DFT results

CrMoW in P3m1, trigonal, (112̄0) surface plane, 6.5 Å film by DFT-HSE06 → electron work function 4.86 eV
C₅Hf₄V, (001)-oriented slab, about 11 Å thick ({100} on the underlying cubic axes), with Ge for the outermost C by rev-vdW-DF2 → electron work function 4.38 eV
Cr₃MoV₄ in Pmmm, orthorhombic, neutral chromium on the molybdenum site, 32-atom cell by TM → electronic DOS in a window of about ±0.4 eV centered on the Fermi energy 1.042 states/eV per atom
zinc-blende gallium antimonide in F4̄3m, cubic, sulfur replacing antimony, 1 in 16 by LAK (remark: doubtful: it includes the strain energy of another functional's geometry) → ΔE_sub 0.24 eV